With r²SCAN, we obtain for BaWCu2 in Pmma a formation energy of 0.1 eV per atom. With r²SCAN, we obtain for Ca2SbF2 in I4/mmm (no spin) a density of 4.07 g/cm³, a cohesive energy of 4.67 eV/atom and a states at Fermi level of 0.128 per eV per atom.